NiBSb2 [P-4m2] was studied in r²SCAN+rVV10, where its density equals 7.18 g/cm³, its energy above competing phases equals 88 meV/atom, its cohesive energy equals 4.27 eV/atom and its states at Fermi level equals 0.39 per eV per atom.
Within r²SCAN+rVV10, ordered Hg₀.₅Cd₀.₅O [Pmma] is found to have a magnetic moment of 0.00 μB/atom.
Sn₃TiO₅ [P2₁/c] was studied in r²SCAN+rVV10, where its volume equals 16.7 Å³/atom.
Within DFT (r2SCAN), IrRuNiY [Cm] is found to have a magnetic moment of 0.00 μB/atom.
RuGa₂O₇ [P-1] was studied in r²SCAN+rVV10, where its formation energy equals -1.36 eV/atom.
GeMoSe₅ [P-1] was studied in r²SCAN+rVV10, where its formation energy equals -0.41 eV/atom.
Within DFT (r2SCAN), the (10-11) surface of Lu2Fe3Ru [P63/mmc] is found to have a work function of 3.22 eV.
stibnite Sb2S3 [Pnma] was studied in DD-RSH-CAM with spin-orbit coupling, where its computed excess of the least direct gap over the band gap by DD-RSH-CAM equals 0.09 eV.
Within DFT (r2SCAN), Fe₂MnB₂ [Cmmm] is found to have a shear modulus of 158 GPa and a Young's modulus of 383 GPa.
Mn₂Nb [I4/mmm] (treated as non-magnetic) was studied in r²SCAN+rVV10, where its volume equals 13.0 Å³/atom.
Within DFT (r2SCAN), the Ni₂CoV₃Si₃(120) surface [Pnma] is found to have a work function of 4.65 eV.
Within hybrid DFT (HSE06), Fe₆SeO₁₂ [R-3] is found to have a computed band gap of 3.07 eV.
Sr₂GeTcO₆ [Fm-3m] was studied in DFT (r2SCAN), where its density equals 6.23 g/cm³, its energy above competing phases equals 63 meV/atom and its cohesive energy equals 5.49 eV/atom.
Fe₁₀Ni₆O₂₁ [P-3] was studied in r²SCAN+U, where its density equals 5.64 g/cm³ and its energy above competing phases equals 54 meV/atom.
Fe₃CoCs₃O₈ [P1] was studied in hybrid DFT (HSE06), where its largest atomic moment equals 3.70 μB, its magnetisation equals 0.00 T and its lead of parallel spins over the best other order equals -496 meV per magnetic atom.
rock salt magnesium polonide was studied in r²SCAN+rVV10, where its formation energy equals -0.70 eV/atom.
Within DFT (r2SCAN), VCr₂MnTe₆ [R-3] is found to have a volume of 26.0 Å³/atom.
Within r²SCAN+rVV10, MoBiSbSe₅ [P1] is found to have a formation energy of -0.44 eV/atom.
RuCu₂O₄ [P-1] was studied in DFT (r2SCAN), where its formation energy equals -0.90 eV/atom.
Within r²SCAN+rVV10, SbSiTe₄ [P-1] is found to have a computed band gap of 0.00 eV.
MoCu₂O₅ [P2₁/c] was studied in r²SCAN+U, where its shear modulus equals 33 GPa and its Young's modulus equals 81 GPa.
Mo₂CoF₁₂ [P-1] was studied in r²SCAN+U+rVV10, where its density equals 4.11 g/cm³ and its energy above competing phases equals 8 meV/atom.
TiPt₂SiS₆ [C2/m] was studied in r²SCAN+rVV10, where its density equals 5.33 g/cm³, its energy above competing phases equals 42 meV/atom and its cohesive energy equals 4.89 eV/atom.
Ta7BiP [C2/m] was studied in r²SCAN+rVV10, where its formation energy equals -0.19 eV/atom.